Simulation summary

formula  symmetry  theory  result
BaAg2AsS4  I222  r2SCAN+rVV10  mean atoms-in-molecules (AIM) basin volume for Ag 21.3 Å^3; mean atoms-in-molecules (AIM) basin volume for Ba 26.2 Å^3; mean atoms-in-molecules (AIM) basin volume for As 16.4 Å^3; mean atoms-in-molecules (AIM) basin volume for S 26.5 Å^3
Y2MgRh5Si2  P4/mbm  r2SCAN meta-GGA  colour parameter L* 79; a* coordinate in CIELAB color space -1; b* 14; C* 14